Task: estimate the HSE06 result for fluorine at the tellurium position (F_Te) in CdZn4Te4S (Imm2) (Wyckoff position 4d (0, 0.3, 0.3)).
Answer: (+/-) thermodynamic transition level above the valence band edge 1.45 eV and (+/-) thermodynamic transition level below the conduction band edge 0.57 eV

Q: What does r2SCAN+rVV10 give for MgCd3Te4(001) (I-42m) (half a layer of Cd termination above 2 Te, from the bulk band edges)?
A: The ionization potential is 5.55 eV.

Q: What does r²SCAN give for U2Ti(10-10) (P6/mmm) (half a layer of Ti termination above U)?
A: The direction-averaged surface stress (tensile positive) is 2.5 N/m.

Q: What does r²SCAN give for NiRhF6(01-12) (R-3) (half a layer of F termination above 2 F and NiRh)?
A: The surface formation energy is 0.46 J m⁻².